Calculations on iron at the molybdenum position in 2H-MoSe2 (at the allowed chemical potentials that minimize its formation energy) with r2SCAN+rVV10 with HSE06 band edges yield an energy of defect formation with the Fermi level at the gap centre of 1.70 eV. Calculations on a (110) slab of InRuSc2C [P4/mmm] (terminated by half a layer of Sc over RuInC) with r²SCAN yield an outward relaxation of surface Sc atoms relative to the slab center of -0.10 Å. With r2SCAN+U, we obtain for a (010) slab of Co2SeO3F2 [Pnma] (terminated by F over Co) a local magnetic moment of the topmost Co atoms of 2.55 Bohr magnetons. With r2SCAN+rVV10 with HSE06 band edges, we obtain for niobium at the zirconium position in ZrS2 [P63mc] a number of singly occupied orbitals in the +1 charge state of 0.00, a number of singly occupied orbitals in the 0 charge state of 1 and a number of singly occupied orbitals in the -1 charge state of 2.